Formula & Space group & System & Theory & Result \\
\hline
B3P2Sb & Imm2 & at 4 GPa & PET-OMat-S (machine-learned potential) & κ_l,avg (300 K) 152.9 W/m·K; κ_l,avg (300 K, no isotope scattering) 169.5 W/m·K \\
CsNa4CuO2Se & P4/mmm & - & r2SCAN meta-GGA & effective mass of electrons 0.69 mₑ \\
ScBrI2 & Cm & - & PET-OMAD-S+D3(BJ) (machine-learned potential) & mean atomic volume 37.0 Å^3/atom \\
antiperovskite Sc3InN & Pm-3m & - & DFT (PBEsol) & density of states within about 0.2 eV of the Fermi energy 0.461 states/eV per atom \\